Simulation summary

Ba₅Sr₄Ca₄ (P1̄, no. 2), V_Ba× center (site 1 of 3), 26-atom simulation cell by r²SCAN => D(E) averaged from about 0.4 eV below to about 0.4 eV above E_F 1.428 states/eV per atom
Cs2GeCl4Br2 (I4/mmm), (100) surface, 11.1 Å film by SCAN+rVV10 => ionisation energy 6.89 eV
Pt₇Cu₅ (P4mm, no. 99) by AM05 => D(E) averaged from about 0.4 eV below to about 0.4 eV above E_F 0.984 states/eV per atom
Nb₆WRh (I4/mmm, no. 139), Rh_Nb× center (8-fold site), 32-atom simulation cell by r²SCAN => mean outward NN displacement Δr around the defect -0.016 angstrom, maximum change in position of a host atom 0.041 angstrom
CaIrPtSi₂ (Cmme, no. 67), Ru_Ir center, 1 in every 6 substituted by MS1 => D(E) averaged from about 0.4 eV below to about 0.4 eV above E_F 0.369 states/eV per atom
Pd8Zn2P (P4/mmm) by GAM => D(E) averaged from about 0.4 eV below to about 0.4 eV above E_F 0.630 states/eV per atom
ordered In₀.₅Ga₀.₅BP₂ (Amm2, no. 38), Gaᵢ× center, 32-atom simulation cell by OFR2 => calculated ε(lowest unoccupied) − ε(highest occupied) 0.000 eV
pyrite iridium dioxide, Cd_Ir center, 25% Cd substitution by HISS => D(E) averaged from about 0.4 eV below to about 0.4 eV above E_F 0.168 states/eV per atom